Compound & Case & Functional & Remark & Bader charge of the reacting O atom at the transition state [e] & Bader charge of the reacting B atom at the transition state [e] & Bader charge of the reacting Hf atom at the transition state [e] & Bader charge of the reacting Cl atom at the transition state [e] \\
\hline
amorphous HfO2 with 6.7×10¹⁴ OH/cm² & reaction O-[C6H12BO2]* + HfCl4 → O-HfCl3* + [C6H12BO2]Cl at a full inhibitor layer of pinacolborane (bound by HBpin + H* → BC6H12O2* + H2; 3.3 per nm²), 1.19 nm² supercell & r2SCAN+rVV10 & a surface atom is drawn up, over an unknown barrier; an unconfirmed saddle; includes a rearrangement of the surface; one patch of a glass that a learned potential made; other bonds change too & -1.31 & 2.33 & 2.60 & -0.73 \\